Computed values

compound; system; functional; remark; result
Al(CH3)ClI* → Al(CH3)Cl* + I* on the Al-terminated Al3Ti(110) surface; -; RPBE//rev-vdW-DF2; this method puts whole depositions too far uphill; energy of reaction with all species adsorbed separately -0.03 eV
AlH(CH3)F(a) → AlHF(a) + CH3(a), RhAl(110), Al/Rh termination; -; harmonic transition-state theory on RPBE//rev-vdW-DF2; a bond is so stretched that an adsorbate may be little more than its pieces; log10 of the reverse rate constant in s⁻¹ at 300 °C, per site at unit coverages 9.0
an isolated pair of neutral Si and Tc atoms; lowest electronic state found, relative to the separate atoms; scalar-relativistic MP2; not checked against measurements; "interaction energy at a separation of 0.5 Å 1141.0 eV; interaction energy at a separation of 0.6 Å 647.9 eV; interaction energy at a separation of 0.7 Å 397.1 eV; interaction energy at a separation of 0.8 Å 251.7 eV; interaction energy at a separation of 0.9 Å 160.0 eV; interaction energy at a separation of 1 Å 100.1 eV"
gas-phase dissociative ionization e⁻ + ZrMeF3 → ZrMeF2⁺ + F + 2 e⁻; -; ωB97M-V//ωB97X-D3(BJ); not checked against measurements; minimum energy thermochemically required for the reaction at 0 K 14.11 eV